First-principles data

According to rev-vdW-DF2, the step in which adsorbed NH₃ and adsorbed F react to give adsorbed NH₂ and adsorbed HF on Ir(111) (remark: this method missed its lab check; a lower minimum lies just before the saddle) has an activation barrier from the separately adsorbed reactants of 0.84 eV. At the transition-state theory with Eckart tunneling on ωB97M-V//ωB97X-D3(BJ) level, the gas-phase protolysis CoCp(CO)2 + HCl → CoCl(CO)2 + CpH (remark: this method missed its lab check on rates; needs a change of spin, so may be far slower) shows a log10 of the reaction probability per collision (100 °C, triplet path, high-pressure limit) of -10.6, a log10 of the reaction probability per collision (200 °C, triplet path, high-pressure limit) of -9.0, a log10 of the reaction probability per collision (300 °C, triplet path, high-pressure limit) of -7.9 and a log10 of the reaction probability per collision (400 °C, triplet path, high-pressure limit) of -7.2. At the PBE0-D3(BJ)/SMD//B3LYP-D4 with no outer waters level, the aqueous conversion of [Al(C6H4O2)2(H2O)2]⁻ (octahedral, singlet, ligand bound by 4 phenolic O) to [Al(C6H4O2)2(H2O)]⁻ (trigonal bipyramidal, singlet, ligand bound by 4 phenolic O) (balanced by liquid water; ligand, in any protonation state: catecholate) (remark: not checked against measurements) shows a standard Gibbs energy change at 25 °C of -4.5 kJ/mol. At the B3LYP-D4/C-PCM level, the second transition state in the aqueous cleavage of the Si-N bond of Si(OH)3-NH2 (a cluster model of silicon nitride) by NH2OH (by its O) (3 further explicit waters, etchant at 1 mol/L, associative path; at this point: H transfer) shows a Si-N distance (bond to the leaving group) of 1.958 Å and a magnitude of the imaginary frequency of 961 cm-1. At the r2SCAN meta-GGA level, an O atom (bonded to 4 In at 2.11 to 2.24 Å) in amorphous In-Ga-Zn oxide (In:Ga:Zn = 5:1:3) (defect-free, quenched sample 1) (remark: such values missed their lab check; a learned potential made the glass; the sign means little, as η is near 1) shows a quadrupole coupling C_Q of ¹⁷O of -1.74 MHz and a field-gradient asymmetry η of 0.99. According to vdW-DF2, tBuNH2 adsorbed on bare Ru(0001) (coverage 0.99 per nm², intact) has a shortest bond from adsorbate N to surface Ru of 2.35 Å. At the r2SCAN meta-GGA level, tungsten-doped In₂O₃ (Ia-3) containing 9.5×10²⁰ cm⁻³ of substitutional W_In (3.12% of that sublattice) (periodic array of neutral dopants, site beside 6 O, at the undoped r2SCAN lattice, site symmetry 2) (remark: not checked against measurements; another form is close in energy, and other methods may prefer it) shows a change from spin-orbit coupling in the Fermi level's depth in the band (undoped host with as many electrons in rigid bands) of -0.001 eV. According to r2SCAN+rVV10, one Ta atom on free-standing monolayer 1H-MoS2 with two neighbouring S vacancies in the upper face (at the transition state for passing through) has a deformation energy of the sheet of 5.10 eV.